Computed values

ZnGaSnSb3(001) slab (space group Imm2, orthorhombic)
functional: the study of adsorption in HSE06+D4 (starting from r²SCAN's structures)
remark: at this coverage
HSE06+D4 adsorption energy of nitrogen: 1.72 eV

LaNi3Cu2 (space group P6/mmm), (11-21) surface
functional: the study of adsorption in HSE06+D4 (starting from r²SCAN's structures)
HSE06+D4 adsorption energy of nitrogen: -0.70 eV
HSE06+D4 adsorption energy of oxygen: -1.15 eV
E_ads(N) − E_ads(O) (HSE06+D4): 0.442 eV

CsCl-type NiGa(110) slab, slab: large
functional: the study of adsorption in HSE06+D4 (starting from r²SCAN's structures)
HSE06+D4 adsorption energy of nitrogen: 0.93 eV
HSE06+D4 adsorption energy of oxygen: 0.74 eV
E_ads(N) − E_ads(O) (HSE06+D4): 0.194 eV